[hybrid DFT (HSE06)] ordered Cd0.75Zn0.25Te (space group Pmm2): theoretical Eg = 1.60 eV
[DFT (r2SCAN)] ordered PbSe0.5Te0.5 (space group Pmm2) (remark: without LO-TO splitting): highest optical phonon frequency at Γ = 94 cm^-1
[optB88-vdW] Cu1 Nb1 Rh1 Ru1 (space group Pmmm), constrained to the NbRuNiCu lattice: electronic DOS in a window of about ±0.2 eV centered on the Fermi energy = 0.940 states/eV per atom, average Fermi velocity = 2.750 10⁵ m/s
[DFT (PBEsol)] Bi2 O2 Se1 (space group I4/mmm): minimum optical phonon frequency ω_min at the Γ point (imaginary modes negative) = 55.48 cm^-1
[DFT (PBEsol)] Ag1 In1 Se4 Zn2 (space group I-42m), biaxially strained by -4.5% in the (001) plane: theoretical Eg = 0.29 eV
[SevenNet-l3i5 (machine-learned potential)] Mg1 Nb2 O5 (space group Cmcm), constrained to the MgTi2O5 lattice: minimum optical phonon frequency ω_min at the Γ point (imaginary modes negative) = -109.0 cm^-1
[DFT (r2SCAN)] BaPdSnSi2 (space group I4mm), on the lattice of BaPdGeSi2: phonon-induced electrical resistivity parallel to the basal plane at 300 K = 14.88 μΩ cm, phonon-limited resistivity along the c axis at 300 K = 30.73 μΩ cm, electron-phonon mass enhancement parameter λ = 0.416, electron mean free path (EMFP) at 300 K = 9.400 nm
[DFT (r2SCAN)] Ta5Rh (space group Cmmm): mean atomic volume = 17.2 Å³ per atom